{"compound": "a 6-atom Au cluster on bare TiN(111), ending in Ti", "system": "lowest form found, unreacted with the surface", "method": "PBEsol", "remark": "the same calculation in r2SCAN+rVV10 missed its lab check; a larger cell may hold a lower, longer shape; the slab's magnetism may be an artefact", "formation energy per atom relative to the bulk metal [eV]": -0.89, "cluster binding energy per atom with respect to atoms in vacuum (> 0 if bound) [eV]": 4.63, "binding energy relative to separate adsorbed clusters of 4 and 2 atoms (positive if bound) [eV]": 0.19, "binding energy relative to separate adsorbed clusters of 3 and 3 atoms (positive if bound) [eV]": 0.17}
{"compound": "pristine surface of amorphous InGaZnO₄", "system": "F atom (in a molecule with no bond to the surface; bonded to H; donating an H bond to O) of intact adsorbed HF, coverage 0.86 × 10¹⁴ cm⁻²", "method": "HSE06 ΔSCF on r2SCAN+rVV10 geometries", "remark": "not checked against measurements; one small patch, and a learned potential made the glass; at best metastable, as a reacted form is lower", "F 1s XPS chemical shift referenced to the F atom bonded to H in the free HF molecule [eV]": -3.59}
{"compound": "4-layer stack of BN in Ab Bc Ca Ab stacking", "system": "notation starts at the bottom, capitals mark anions, charge added by symmetric dual gating, carriers thermalized at 300 K, structure kept fixed", "method": "LDA", "remark": "not checked against measurements", "share of the doped holes in layer 3 from the bottom at p2D = 1×10¹³ cm⁻²": 0.03, "share of the doped holes in layer 4 from the bottom at p2D = 1×10¹³ cm⁻²": 0.01, "share of the doped holes in layer 1 from the bottom at p2D = 0.3×10¹³ cm⁻²": 0.90, "share of the doped holes in layer 2 from the bottom at p2D = 0.3×10¹³ cm⁻²": 0.10, "share of the doped holes in layer 3 from the bottom at p2D = 0.3×10¹³ cm⁻²": 0.01, "share of the doped holes in layer 4 from the bottom at p2D = 0.3×10¹³ cm⁻²": 0.00}
{"compound": "one Mo atom filling a monovacancy 0.7 Å beneath the Ru(10-10) surface", "method": "rev-vdW-DF2", "height h of Mo above the top atoms of the bare surface [Å]": -0.69, "Mo displacement from the ideal lattice site [Å]": 0.00, "minimum Mo–Ru interatomic distance [Å]": 2.63, "net charge on molybdenum (Bader partitioning) [e]": 0.69, "max. host atom displacement [Å]": 0.04}
{"compound": "pristine rutile SnO₂(110)", "system": "top Sn atom (originally bonded to 5 O) carrying 3 OCH3 (the surface has 3 H on its O atoms), surface unit cell of 1.29 nm²", "method": "r2SCAN+rVV10", "remark": "a state may be metastable; sensitive to the slab's thickness", "net Bader charge on the Sn atom [e]": 2.51, "sum of the Bader charges of the ligands [e]": -1.87, "outward displacement of the Sn atom [Å]": 1.79, "shortest Sn–surface bond length [Å]": 2.09, "number of surface atoms still bonded to the Sn atom": 3}
{"compound": "bare Cu(111) surface", "system": "ordered monolayer of the carboxylic acid C13H26O2 (R-COOH → RCOO* + ½ H2, R = dodecyl)", "method": "BEEF-vdW on rev-vdW-DF2 geometries", "remark": "not checked against measurements; a small difference, which magnifies errors", "differential reaction energy per molecule from 3.64 to 4.55 molecules/nm² (negative = favorable) [eV]": -1.2, "differential reaction energy per molecule from 4.55 to 5.21 molecules/nm² (negative = favorable) [eV]": -0.3}
{"compound": "SiO₂(101) (α-cristobalite, single SiOH: 4.9 nm⁻²)", "system": "Cl atom (in Cl3HfOZn; bonded to Hf; one of 3 alike) of the adsorbed product of the step Zn-O-H* + HfCl4 → Zn-O-HfCl3* + HCl (earlier: ZnMe2 binds at O-H and loses Me as CH4, then H2O replaces the grafted group's Me with OH, releasing CH4), coverage 0.61 × 10¹⁴ cm⁻²", "method": "r2SCAN ΔSCF on r2SCAN+rVV10 geometries", "remark": "its lab check passed, but had no case like this; the product may have lower forms", "Cl 2p3/2 core ionization energy (relative to the vacuum level of the surface with no adsorbate, calibrated using one experimental peak) [eV]": 205.07}
{"compound": "reaction of adsorbed Al(CH₃CH(CH₂)CH₃) with adsorbed H to form adsorbed Al and adsorbed CH₃CH(CH₃)CH₃ on the Al/Rh-terminated RhAl(110) surface", "method": "rev-vdW-DF2", "remark": "this method puts whole depositions too far uphill", "ΔE_rxn (species adsorbed separately) [eV]": 0.44}
{"compound": "Mg-Ta co-doped wurtzite AlN with 25% Mg and 12.5% Ta on the cation sites", "system": "film orientation (0001), +1% biaxial strain, Al₃₀Mg₁₂Ta₆N₄₈ simulation cell, one quasi-random structure", "method": "PBEsol", "remark": "the same calculation in r2SCAN+rVV10 missed its lab check", "electromechanical coupling factor kt² [%]": 24.0}
{"compound": "diarsenic triselenide", "space_group": "C2/m", "system": "Hf substitutional on As, Wyckoff letter i, multiplicity 4, bonded to 6 Se, mean bond length 2.68 Å", "method": "HSE06", "shortest Hf–Se bond length, q = +1 [Å]": 2.61, "displacement of Hf from the lattice site in charge state +1 [Å]": 0.13, "shortest Hf–Se bond length, q = -1 [Å]": 2.59, "displacement of Hf from the lattice site in charge state -1 [Å]": 0.14}
{"compound": "the second intermediate in the aqueous cleavage of the Si-C bond of Si(OSiH3)2(OH)-CH3 (a cluster model of a low-k organosilicate) by acid hydrolysis with H3O⁺", "system": "3 further explicit waters, etchant at 1 mol/L, dissociative path; at this point: with the bond whole", "method": "ωB97M-V/SMD//B3LYP-D4", "Wiberg index of the scissile Si–C bond to the leaving group": 0.17, "central Si atomic charge (IAO) [e]": 1.99, "leaving-carbon IAO charge [e]": -0.72}
{"compound": "bromine–niobium neutral-atom pair in isolation", "system": "vs. Ecm, classical scattering on the repulsive part of V(r), lowest state found", "method": "scalar-relativistic Hartree-Fock", "remark": "not checked against measurements", "cross section for momentum transfer at an energy of 100 eV [Å²]": 4.91, "cross section for momentum transfer at an energy of 300 eV [Å²]": 3.00, "cross section for momentum transfer at an energy of 1000 eV [Å²]": 1.56, "cross section for momentum transfer at an energy of 3000 eV [Å²]": 0.823}
{"compound": "elemental silicon", "space_group": "Fd-3m", "system": "In_Si at the perfect screw dislocation, Burgers vector 1/2⟨110⟩, line along ⟨110⟩, core structure: glide set, reconstructed with a double period, one defect per 15.4 Å of line", "method": "HSE06 on r2SCAN geometries", "remark": "the same calculation in r2SCAN missed its lab check", "Eb to the dislocation (q = -1, Eb > 0 attractive) [eV]": 0.54, "Eb to the dislocation (q = 0, Eb > 0 attractive) [eV]": 0.81}
{"compound": "benzotriazole adsorbed on diamond(100)-(2×1), with one H on each dimer atom", "system": "coverage 0.99 per nm², intact", "method": "r2SCAN+rVV10", "E_def(surface) [eV]": 0.00, "molecular deformation energy on adsorption [eV]": 0.00, "interaction energy of the deformed adsorbate and surface [eV]": -0.56, "adsorption energy contribution from nonlocal vdW correlation [eV]": -0.42}
{"compound": "oxygen–lutetium neutral-atom pair in isolation", "system": "lowest electronic state found, head-on collision, vs. center-of-mass energy", "method": "scalar-relativistic Hartree-Fock", "remark": "not checked against measurements", "apsis of the collision at 1 eV [Å]": 1.420, "apsis of the collision at 3 eV [Å]": 1.371, "apsis of the collision at 10 eV [Å]": 1.250, "apsis of the collision at 30 eV [Å]": 1.077, "apsis of the collision at 100 eV [Å]": 0.862, "apsis of the collision at 300 eV [Å]": 0.671}
{"compound": "a-InGaZnO (In:Ga:Zn = 2:2:1)", "system": "O atom (bonded to 2 In and 1 Ga; 3.88 Å from the defect) at interstitial H (charge -1; as a hydroxyl; nearest metals Zn at 2.4 Å, Ga at 2.5 Å, In at 2.5 Å, In at 3.0 Å and Ga at 3.2 Å)", "method": "LAK on r2SCAN geometries", "remark": "such values missed their lab check; a learned potential made the glass; it may ionize in a larger cell; metals trap two of the electrons, and in HSE06 such forms are almost never as stable as charge +1", "¹⁷O quadrupole coupling constant (C_Q) [MHz]": 4.38}
{"compound": "ZrF4", "space_group": "P21/c", "method": "rev-vdW-DF2", "remark": "on a k-mesh that can miss the band edges", "calculated band gap Eg [eV]": 5.63}
{"compound": "gallium(III) antimonide", "system": "C in an interstitial position", "method": "DD-RSH-CAM", "remark": "an unsure finite-size correction; a lower state may be missing; not converged with the cell's size; this method missed its lab check on levels", "zero-phonon energy for hole capture at a centre of charge -1 [eV]": 0.69}
{"compound": "(100) surface of Si₀.₅Ge₀.₅ in the 2×1 reconstruction with one Cl at each end of every dimer", "system": "etch step (*Ge)SiCl3 → *GeCl + SiCl2(g) (SiCl2 leaving; once the site has reacted with 2 Cl2), at the Si that starts bonded to Cl at 2.07, Cl at 2.07, Cl at 2.08, Cl at 2.69 and Ge at 2.55 Å, whose 2.07 Å bond breaks, whose 2.55 Å bond breaks, 1.22 nm² cell", "method": "r2SCAN+rVV10", "remark": "includes the strain of a crowded layer; one random arrangement of the alloy; so low a frequency is only rough", "lower bound for the imaginary wavenumber at the transition state [cm-1]": 49}
{"compound": "reaction Ni(CO)4* → Ni(CO)3* + CO* on Al/Ni-terminated NiAl(110) precovered with 4.3 CO per nm²", "system": "0.94 nm² surface supercell", "method": "harmonic transition-state theory on optB88-vdW//rev-vdW-DF2", "remark": "the same calculation in rev-vdW-DF2 missed its lab check on clean surfaces' barriers; an adsorbed state may be short-lived; it may split as it lands; may be too fast, as any rise to the separated fragments isn't counted", "log10 kf(200 °C) in s⁻¹": 11.5, "log10 kf(300 °C) in s⁻¹": 11.7, "log10 kf(400 °C) in s⁻¹": 11.9}
{"compound": "sinoite (disilicon dinitride oxide)", "system": "As substitutional on N", "method": "HSE06", "shortest As–Si bond length, q = -2 [Å]": 2.19, "displacement of As from the lattice site in charge state -2 [Å]": 2.25}
{"compound": "amorphous GaZnO_x (Ga/Zn = 2/1)", "system": "O atom (neighbours Ga at 1.82 Å (which has 4 O), Ga at 1.84 Å (3 O), Zn at 2.03 Å (4 O); 3.14 Å from the defect) at an O vacancy holding one H (charge 0; as H on metal; the missing O was bonded to 3 Ga; nearest metals Ga at 1.6 Å, Ga at 1.9 Å, Ga at 2.1 Å, Ga at 3.6 Å and Ga at 3.6 Å)", "method": "HSE06 on r2SCAN geometries", "remark": "a learned potential made the glass; this form is never the stable one in HSE06", "site-projected s spin magnetisation (PAW sphere) [electrons]": 0.003, "p-electron spin moment of the atom within its PAW sphere [electrons]": 0.044}
{"compound": "polar orthorhombic (Pca21) HfO2 with Si on 3.12% of the cation sites and uncompensated vacancies on 3.12% of the O sites", "system": "stress-free, one quasi-random Hf31SiO62 cell", "method": "r2SCAN+rVV10", "remark": "not checked against measurements", "arithmetic mean of the Voigt and Reuss bulk moduli [GPa]": 217, "G_VRH [GPa]": 112}
{"compound": "BMe3 adsorbed on bare W(110)", "system": "intact molecule, surface coverage 0.88 nm^-2", "method": "vdW-DF2", "shortest B(adsorbate)-W(surface) bond length [Å]": 2.63}
{"compound": "amorphous In-Ga-Zn oxide (In:Ga:Zn = 5:1:3)", "system": "Ga atom (bonded to 4 O; 3.43 Å from the defect) at an O vacancy (charge 0; the missing O was bonded to 1 Ga and 2 Zn; nearest metals Ga at 1.6 Å, Zn at 1.7 Å, Zn at 1.8 Å, In at 3.0 Å and Ga at 3.4 Å)", "method": "HSE06 on r2SCAN geometries", "remark": "such values missed their lab check; a learned potential made the glass", "quadrupole interaction constant C_Q of the ⁷¹Ga nucleus [MHz]": -10.9}
{"compound": "organosilicate glass (SiCOH) with two methyl groups to three Si (modelled as Si27C18O45H54)", "system": "reaction Si-O + HCl → Si-Cl + H-O of one molecule with one Si-O bond, at one 1.62 Å bond picked as typical, with the attacked Si bonded to 4 O, and the leaving O to 2 Si at an angle of 139° to the bond", "method": "r2SCAN+rVV10", "remark": "this method missed its lab check on reaction energies; the glass is a bond-switching model", "ΔG of reaction at 25 °C, 1 bar per gas [eV]": 0.85, "ΔG of reaction at 400 °C, 1 bar per gas [eV]": 1.39, "ΔG of reaction at 900 °C, 1 bar per gas [eV]": 2.08}
{"compound": "lithium–indium neutral-atom pair in isolation", "system": "lowest state found, referenced to the free atoms", "method": "scalar-relativistic Hartree-Fock", "remark": "not checked against measurements", "interaction potential at an internuclear distance of 0.35 Å [eV]": 864.8, "interaction potential at an internuclear distance of 0.4 Å [eV]": 611.1, "interaction potential at an internuclear distance of 0.45 Å [eV]": 445.5, "interaction potential at an internuclear distance of 0.5 Å [eV]": 334.7, "interaction potential at an internuclear distance of 0.6 Å [eV]": 202.5, "interaction potential at an internuclear distance of 0.7 Å [eV]": 128.1}
{"compound": "Hf_Al at the 180° domain wall parallel to (21-30) in hexagonal wurtzite AlN", "system": "defect of charge +1, one per 81 Å² of domain wall, -2% biaxial strain at right angles to the polar axis, IDB* advancing by moving its pre-existing kinks (one every 2½ cells)", "method": "LDA on r2SCAN+rVV10 geometries", "remark": "not checked against measurements; uncorrected for its images' field, which can attract the wall", "energy barrier for the domain wall to step through the defect in the easier direction [eV]": 0.934, "barrier to the wall stepping through the defect in the less favorable direction [eV]": 0.946, "overall DW propagation barrier across the defect site (easier direction) [eV]": 1.299, "maximum cumulative energy rise as the domain wall passes the defect, harder direction [eV]": 1.321}
{"compound": "gaseous BiCl2", "method": "ωB97M-V//PBE0-D3(BJ)", "ground-state multiplicity": 2}
{"compound": "CH₂/fluorinated α-Al₂O₃(0001) (15.3 bridging F nm⁻²)", "system": "coverage 0.73 per nm², reacted: CH2F (with F from the surface, on Al)", "method": "rev-vdW-DF2//r2SCAN+rVV10", "remark": "not checked against measurements; other products may be lower", "adsorption energy of the reacted state relative to the gas-phase molecule (negative if exothermic) [eV]": -0.72}
{"compound": "platinum dialuminide", "space_group": "Fm-3m", "system": "(110) slab", "method": "RPBE//rev-vdW-DF2", "remark": "not checked against measurements", "surface energy γ [J/m^2]": 1.22}
{"compound": "molybdenum–iridium neutral-atom pair in isolation", "system": "lowest electronic state found, head-on collision, vs. center-of-mass energy", "method": "scalar-relativistic Hartree-Fock", "remark": "not checked against measurements; lacks spin-orbit coupling, which matters here", "apsis of the collision at 3 eV [Å]": 1.995, "apsis of the collision at 10 eV [Å]": 1.654, "apsis of the collision at 30 eV [Å]": 1.421, "apsis of the collision at 100 eV [Å]": 1.177}